Simulation summary

m-HfO2, complex formed by a sulfur-for-oxygen substitution and a tin-for-hafnium substitution, charge +4, at a 3-fold site of O, C1 symmetry, local vibrational mode: the highest of 2, mainly a stretch of O-S by r²SCAN (remark: its lab check passed, but had no case like this) → harmonic isotope shift for ³²S → ³⁴S at the S atom of the defect -8.6 cm⁻¹, harmonic wavenumber shift Δν for ¹⁸O-for-¹⁶O substitution at one oxygen atom 1.54 Å from the defect's sulfur -36.5 cm⁻¹
zinc-blende GaP [F-43m], Mg on Ga's site next to interstitial H, charge 0, Cs symmetry, local vibrational mode: the 2nd highest of 6, a bend or wag of H across its bond to P by r²SCAN (remark: the cell may be too small; less sure, as it changed much with one k-point) → Δω_harm (H→D at the defect) -135.6 cm⁻¹, harmonic isotopic frequency ratio ω_H/ωD (D substituted for the H atom of the defect) 1.286, change in harmonic vibrational wavenumber when magnesium-26 replaces magnesium-24 in the defect center -1.1 cm⁻¹
zinc-blende InP [F-43m], Mg on In's site next to P on In's site, charge 0, C1 symmetry, local vibrational mode: the 8th highest of 12 found about its light atoms, in a phonon gap by r²SCAN (remark: its lab check passed, but had no case like this; further local modes may be missing) → change in harmonic vibrational wavenumber when magnesium-26 replaces magnesium-24 in the defect center -1.7 cm⁻¹
diamond-cubic Ge [Fd-3m], P on Ge's site next to Si on Ge's site, at the measured lattice, charge +1, C3v symmetry, local vibrational mode: the 2nd highest of 3, 2-fold degenerate by r²SCAN → Δω_harm (²⁸Si→³⁰Si at defect Si) -9.4 cm⁻¹
zincblende GaAs [F-43m], complex formed by a boron-for-gallium substitution and a zinc-for-gallium substitution, charge -1, Cs symmetry, local vibrational mode: the highest of 3 by r²SCAN → change in harmonic wavenumber when the defect's boron-11 atom is replaced by boron-10 23.2 cm⁻¹
B4 ZnO, complex formed by a copper-for-zinc substitution and a silicon-for-zinc substitution, charge +1, C1 symmetry, local vibrational mode: the 2nd highest of 6 by r²SCAN (remark: its lab check passed, but had no case like this) → Δω_harm (²⁸Si→³⁰Si at defect Si) -12.0 cm⁻¹, harmonic wavenumber shift Δν for ¹⁸O-for-¹⁶O substitution at one oxygen atom 1.67 Å from the defect's silicon -14.9 cm⁻¹
wurtzite GaN [P6_3mc], complex formed by a cadmium-for-gallium substitution and a silicon-for-gallium substitution, charge 0, C1 symmetry, local vibrational mode: the 8th highest of 10 found about its light atoms, in a phonon gap by r²SCAN (remark: its lab check passed, but had no case like this; the defect has a further local mode, which wasn't calculated) → Δω_harm (²⁸Si→³⁰Si at defect Si) -5.9 cm⁻¹
2H-MoS2 [P6_3/mmc], complex formed by a rhenium-for-molybdenum substitution and an interstitial hydrogen atom, 2H polytype, at the measured lattice, charge 0, Cs symmetry, local vibrational mode: the 3rd highest of 3, a bend or wag of H across its bond to S by r²SCAN → Δω_harm (H→D at the defect) -200.5 cm⁻¹, harmonic isotopic frequency ratio ω_H/ωD (D substituted for the H atom of the defect) 1.388, Δω_harm (³²S → ³⁴S, one S at 1.39 Å from the defect H atom) -0.5 cm⁻¹